First-principles data

| formula | system | method | remark | integrated IR absorption intensity per cell, polarised along the surface normal [km/mol] |
|---|---|---|---|---|
| hydroxylated α-cristobalite SiO₂(101) (single silanols, 4.9 OH/nm²) | band of the Si-O stretch of OH bonded to Hf and Si (one mode per cell) at the reacting site before the step O-Hf(OMe)3* + H2S → O-Hf(OMe)2(SH)* + MeOH (earlier: Hf(OMe)4 monomer binds at O-H and loses OMe as MeOH), 1.6 nm² per periodic cell | PBEsol | not checked against measurements | 63 |